{"compound": "Ag6GaO2", "space_group": "P-3m1", "system": "NM calculation", "method": "r²SCAN", "enthalpy of formation [eV atom⁻¹]": -0.61}